Simulation summary

crystal; symmetry; functional; rms vibrational amplitude of P in the a direction at 298 K [angstrom]; rms displacement of P along the b axis at 298 K [angstrom]; rms vibrational amplitude of phosphorus in the c direction at 298 K [angstrom]
SbAsP₂; Cm; r²SCAN+rVV10; 0.128; 0.098; 0.131